Calculated properties

1. monoclinic Pb₄SSe₂Te in Pm: rev-vdW-DF2 (remark: doubtful: the gap is so narrow that the bands may be inverted) direction-averaged hole mass mh (harmonic mean) 0.163 m₀
2. Ruddlesden-Popper Sr2SnO4 in I4/mmm, -2.4% biaxial strain in the (100) plane: DFT-PBEsol direction-averaged hole mass mh (harmonic mean) 1.291 m₀, mean biaxial stress (tension positive) -7.558 GPa
3. trigonal Mo₂SSe₂Te in P3m1, -1.5% (0001) biaxial strain: PBE+D3(BJ) direction-averaged hole mass mh (harmonic mean) 1.198 m₀, strain energy per atom 6.627 meV/atom, mean biaxial stress (tension positive) -3.462 GPa
4. tetragonal NbRb₃O₈ in I-42m, -0.5% (100) biaxial strain: revTPSS (remark: doubtful) direction-averaged hole mass mh (harmonic mean) 4.332 m₀
5. monoclinic ordered Ge₂.₅Sn₀.₅N₄ in Pm: DFT-PBE (remark: doubtful) direction-averaged hole mass mh (harmonic mean) 5.601 m₀
6. AlZr2NbO8 in I-4, -1% uniaxial strain along [001]: DFT (r2SCAN) (remark: doubtful) direction-averaged hole mass mh (harmonic mean) 1.876 m₀
7. tetragonal B₁₂PbSi in P4/mmm: DFT (LDA) (remark: doubtful) direction-averaged hole mass mh (harmonic mean) 0.390 m₀
8. monoclinic ordered Al₀.₂₅Ga₀.₇₅N in Pc: vdW-DF-cx direction-averaged hole mass mh (harmonic mean) 0.469 m₀